Simulation summary

## ordered CoAgSi1.5Ge0.5 (#6)
DFT-PBE results
remark: doubtful: it includes the strain energy of another functional's geometry
mixing energy relative to CoAgSi2 and CoAgGe2 in the Pmc21 structure: -4.009 meV atom⁻¹